We ran r2SCAN ΔSCF on a Ga atom (with a share of the trapped electrons; neighbours O at 1.89, 1.89 and 1.94 Å; nearest metal In at 2.81 Å; 1.58 Å from the defect) at an O vacancy with one H 2.5 Å away (charge -1; as H on metal; the missing O was bonded to 3 In and 1 Ga; the metals nearest to the vacant site are Ga at 1.6 Å, In at 2.1 Å, In at 2.2 Å, In at 2.4 Å and In at 3.6 Å) in amorphous In-Ga-Zn oxide (In:Ga:Zn = 10:1:1) (remark: not checked against measurements; a learned potential made the glass; the structure isn't a minimum in HSE06; metals trap two of the electrons, and in HSE06 such forms are almost never as stable as charge +1; without the cell's charged background, about 0.2 eV higher per unit of positive charge) and found that its E$_B$(Ga 2p) − ⟨E$_B$(Ga 2p, defect-free film)⟩ is -0.43 eV.